Within DFT (PBEsol), hexagonal NiSe [P63/mmc] (at 3 GPa) is found to have a length of lattice vector a of 3.628 Å, a unit-cell edge length c of 5.063 Å, a density of 7.921 g cm⁻³, an average nearest-neighbour interatomic distance of 2.447 Å and a mean Ni-site bond distance (CN = 8) of 2.468 Å. As measured, NiSe (hexagonal, P63/mmc) at ambient pressure has a density of 7.2 g/cm³ (298 K). As measured, NiSe (β, NiAs type, P63/mmc) at ambient pressure has a = 3.66, c = 5.33 Å.